Calculated properties

Crystal; Space group; Theory; Density of states at the Fermi energy [per eV per atom]
Y14ScMg; #38; r2SCAN meta-GGA; 0.84
SmPtSn; #62; r2SCAN meta-GGA; 0.48
Ta4CoB; #124; r2SCAN meta-GGA; 0.65
La3RhIrPtSn3; #174; r2SCAN meta-GGA; 0.51
Nb6MoZn; #139; r2SCAN meta-GGA; 1.10
La2Zn4Al3Si; #115; r2SCAN meta-GGA; 0.29
La3Co7C2; #166; r2SCAN meta-GGA; 0.35
La8Sb3PTe4; #166; r2SCAN+rVV10; 0.44
Tl2PbV3F12; #12; r2SCAN+U; 0.19
Au5SnSi; #123; r2SCAN meta-GGA; 0.33
Yb3Ni; #62; r2SCAN meta-GGA; 0.89
Y2MnGa10; I4/mmm; r2SCAN meta-GGA; 0.26
L21 Ni2ZnGe; -; r2SCAN meta-GGA; 0.44
Y6PdAu5; #65; r2SCAN meta-GGA; 0.53
YFeCo2; #166; r2SCAN meta-GGA; 0.63
Sc3RuIr2Ge3; Amm2; r2SCAN meta-GGA; 0.34
Mg2Au3Zn; P4/mmm; r2SCAN meta-GGA; 0.25
La2Ga2Se; #166; r2SCAN+rVV10; 0.35
Ba21Al40; #157; r2SCAN meta-GGA; 0.39
La15In4Ga; P4/mmm; r2SCAN meta-GGA; 1.26
La6SnAs2Te3; #12; r2SCAN+rVV10; 0.39
Y6Co2Te; Immm; r2SCAN meta-GGA; 0.55
CuAg5; #12; r2SCAN meta-GGA; 0.27
Ta3Nb2In; C2/m; r2SCAN meta-GGA; 0.86
Ba3AgFe2O9; P-3m1; r2SCAN+U; 0.18
Sr2Au7Ga; P-4m2; r2SCAN meta-GGA; 0.38
Y2AlS; Cmcm; r2SCAN meta-GGA; 0.51
LaMg5Ru2; P42/ncm; r2SCAN meta-GGA; 0.42
NbNi4Ge2; #136; r2SCAN meta-GGA; 0.77
Pd2Ag4Au3; #12; r2SCAN meta-GGA; 0.27
La2YAg2; #11; r2SCAN meta-GGA; 0.91
Sm11Ni4In9; #65; r2SCAN meta-GGA; 0.54